Simulation summary

We ran DFT-LDA on oxygen-deficient La-doped rutile TiO₂ (2 Ti-site La and 1 O vacancy in 8 f.u.) (lowest arrangement found, (110) film at -2% biaxial strain, space group P1, the ideal rutile cell's axes a ≤ b, single domain at 0 K and fixed strain) (remark: the same calculation in r2SCAN+rVV10 missed its lab check; the rutile cell is probably only metastable; the rutile cell is partly reconstructed; for one orientation of the dopants; undoped rutile TiO2 comes out much too soft) and found that its mean static relative permittivity is 23.7, its static dielectric constant perpendicular to the film is 13.4, its a-axis static dielectric constant is 19.9, its b-axis static dielectric constant is 20.3 and its static k value in the c direction is 30.8. We ran DFT (PBEsol) on tetragonal (P42/nmc) ZrO2 with Al on 6.25% of the cation sites, Ce on 3.12% of the cation sites and compensating vacancies on 1.56% of the O sites (stress-free, one quasi-random Zr29Al2CeO63 cell) (remark: the same calculation in r2SCAN+rVV10 missed its lab check; the tetragonal cell is distorted, and is tetragonal only on average) and found that its mean strain-clamped static permittivity, electronic plus ionic is 39.4, its lowest principal low-frequency permittivity at constant strain, electronic plus ionic is 21.6, its intermediate principal clamped static permittivity ε^S is 45.9 and its highest principal static relative permittivity at constant strain is 50.7. We ran DFT-LDA on polar orthorhombic (Pca21) HfO2 with Ca on 3.12% of the cation sites and compensating vacancies on 1.56% of the O sites ((001) film at -1% biaxial strain, one quasi-random Hf31CaO63 cell) (remark: not checked against measurements) and found that its mean strain-clamped static permittivity, electronic plus ionic is 20.3, its out-of-plane static dielectric constant at fixed strain is 21.1, its ε_∞ (mean) is 5.10, its static dielectric tensor component ε_11 at fixed strain, with 1 along the long axis a is 18.2, its ε_22^S (static) is 21.7 and its static dielectric tensor component ε_33 at fixed strain, with 3 along the polar axis c is 21.1. We ran DFT (PBEsol) on Si-doped tetragonal Hf₀.₅Zr₀.₅O₂ (P42/nmc) with 6.25% of the cation sites substituted (clamped to the polar phase's (001) plane at -3% biaxial strain, in its own lowest orientation, one quasi-random Hf15Zr15Si2O64 cell) (remark: the same calculation in r2SCAN+rVV10 missed its lab check; the tetragonal cell is distorted, and is tetragonal only on average) and found that its mean strain-clamped static permittivity, electronic plus ionic is 26.7, its static relative permittivity perpendicular to the film (constant strain, fourfold axis normal to the film) is 20.3, its lowest principal low-frequency permittivity at constant strain, electronic plus ionic is 20.1, its intermediate principal clamped static permittivity ε^S is 28.4 and its highest principal static relative permittivity at constant strain is 31.6. We ran r2SCAN+rVV10 on Y-doped t-HfO₂ (P42/nmc, 6.25% cation substitution, 1.56% of O sites vacant for charge compensation, dopants filling successive cation planes normal to the polar-phase c axis) (stress-free, Hf30Y2O63 cell) (remark: this method missed its lab check; the cell is held, and may deform if free) and found that its mean strain-clamped static permittivity, electronic plus ionic is 56.8, its lowest principal low-frequency permittivity at constant strain, electronic plus ionic is 20.8, its intermediate principal clamped static permittivity ε^S is 58.9 and its highest principal static relative permittivity at constant strain is 90.6. We ran DFT (PBEsol) on monoclinic P21/c HfO₂ co-doped with In (12.5%) and Nb (12.5%) on the cation sublattice (stress-free, one quasi-random Hf24In4Nb4O64 cell) and found that its mean strain-clamped static permittivity, electronic plus ionic is 20.1, its lowest principal low-frequency permittivity at constant strain, electronic plus ionic is 16.2, its intermediate principal clamped static permittivity ε^S is 21.2 and its highest principal static relative permittivity at constant strain is 22.9. We ran DFT-LDA on polar Pca2₁ HfO₂ containing Gd on 6.25% of cation sites together with compensating O-site vacancies on 1.56% of O sites ((001) film at +2% biaxial strain, one quasi-random Hf30Gd2O63 cell) (remark: not checked against measurements) and found that its mean strain-clamped static permittivity, electronic plus ionic is 23.4, its out-of-plane static dielectric constant at fixed strain is 23.4, its ε_∞ (mean) is 5.10, its static dielectric tensor component ε_11 at fixed strain, with 1 along the long axis a is 20.5, its ε_22^S (static) is 26.1 and its static dielectric tensor component ε_33 at fixed strain, with 3 along the polar axis c is 23.4. We ran DFT (PBEsol) on SrHfO₃ perovskite ((001) film at -1% biaxial strain, space group P21/m, pseudocubic axes a ≤ b, single domain at 0 K and fixed strain) (remark: not checked against measurements) and found that its mean static relative permittivity is 28.3, its static dielectric constant perpendicular to the film is 31.3, its a-axis static dielectric constant is 25.6, its b-axis static dielectric constant is 28.0 and its static k value in the c direction is 31.3. We ran r2SCAN meta-GGA on HfO₂:Ti (6.25 cat%) in the monoclinic P21/c phase (clamped to the polar phase's (001) plane at -3% biaxial strain, in its own lowest orientation, one quasi-random Hf30Ti2O64 cell) (remark: not checked against measurements) and found that its mean strain-clamped static permittivity, electronic plus ionic is 17.8, its static relative permittivity perpendicular to the film plane, strain held fixed, long axis along the normal and twofold axis lying in the plane is 15.2, its ε_∞ (mean) is 4.72, its lowest principal low-frequency permittivity at constant strain, electronic plus ionic is 14.6, its intermediate principal clamped static permittivity ε^S is 18.8 and its highest principal static relative permittivity at constant strain is 19.9. We ran r2SCAN meta-GGA on monoclinic P21/c Hf₀.₅Zr₀.₅O₂ co-doped with Ba (6.25%) and Ta (12.5%) on the cation sublattice (stress-free, one quasi-random Hf13Zr13Ta4Ba2O64 cell) (remark: the monoclinic phase is strongly distorted) and found that its mean strain-clamped static permittivity, electronic plus ionic is 21.8, its lowest principal low-frequency permittivity at constant strain, electronic plus ionic is 17.1, its intermediate principal clamped static permittivity ε^S is 22.7 and its highest principal static relative permittivity at constant strain is 25.5. When monoclinic P21/c Hf₀.₅Zr₀.₅O₂ co-doped with Ca (6.25%) and W (6.25%) on the cation sublattice (stress-free, one quasi-random Hf14Zr14Ca2W2O64 cell) is calculated with r2SCAN meta-GGA, the mean strain-clamped static permittivity, electronic plus ionic is 20.3, the lowest principal low-frequency permittivity at constant strain, electronic plus ionic is 16.5, the intermediate principal clamped static permittivity ε^S is 21.5 and the highest principal static relative permittivity at constant strain is 22.9. When rutile TiO2 with 1 Hf for Ti in 8 formula units ((110) film clamped to the lattice of IrO2, space group Imm2, the ideal rutile cell's axes a ≤ b, single domain at 0 K and fixed strain) is calculated with r2SCAN+rVV10 with PBEsol's Born charges and ε∞ (remark: this method missed its lab check; functionals give different space groups; for one orientation of the dopants; the cell is polar, so this may be a frozen ferroelectric's response; undoped rutile TiO2 comes out much too soft), the mean static relative permittivity is 285, the static dielectric constant perpendicular to the film is 267, the a-axis static dielectric constant is 366, the b-axis static dielectric constant is 366 and the static k value in the c direction is 123. We ran DFT-LDA on barium-doped tetragonal Hf₀.₅Zr₀.₅O₂ (space group P42/nmc) with Ba on 3.12% of its cation sites and compensating vacancies on 1.56% of its O sites (clamped to the polar phase's (001) plane at -3% biaxial strain, in its own lowest orientation, one quasi-random Zr16Hf15BaO63 cell) (remark: the same calculation in r2SCAN+rVV10 missed its lab check; the tetragonal cell is distorted, and is tetragonal only on average) and found that its mean strain-clamped static permittivity, electronic plus ionic is 27.2, its static relative permittivity perpendicular to the film (constant strain, fourfold axis normal to the film) is 20.6, its lowest principal low-frequency permittivity at constant strain, electronic plus ionic is 20.6, its intermediate principal clamped static permittivity ε^S is 29.1 and its highest principal static relative permittivity at constant strain is 31.9. We ran HSE06 hybrid DFT on Co-doped monoclinic ZrO₂ (P21/c) with Co on 9.38% of cation sites and charge-compensating vacancies on 4.69% of O sites (stress-free, one quasi-random Zr29Co3O61 cell) and found that its mean strain-clamped static permittivity, electronic plus ionic is 18.4, its lowest principal low-frequency permittivity at constant strain, electronic plus ionic is 16.2, its intermediate principal clamped static permittivity ε^S is 19.2 and its highest principal static relative permittivity at constant strain is 19.8. When monoclinic P21/c ZrO₂ co-doped with Lu (6.25%) and Nb (6.25%) on the cation sublattice (stress-free, one quasi-random Zr28Lu2Nb2O64 cell) is calculated with DFT-LDA, the mean strain-clamped static permittivity, electronic plus ionic is 20.1, the lowest principal low-frequency permittivity at constant strain, electronic plus ionic is 16.2, the intermediate principal clamped static permittivity ε^S is 21.1 and the highest principal static relative permittivity at constant strain is 23.0. We ran DFT (PBEsol) on HfO₂ in the polar orthorhombic Pca2_1 structure with Ta replacing 12.5% of the cations and 3.12% of the cation sites left empty for charge compensation (stress-free, one quasi-random Hf27Ta4O64 cell) and found that its mean strain-clamped static permittivity, electronic plus ionic is 24.3, its static dielectric tensor component ε_11 at fixed strain, with 1 along the long axis a is 21.3, its ε_22^S (static) is 27.0 and its static dielectric tensor component ε_33 at fixed strain, with 3 along the polar axis c is 24.5.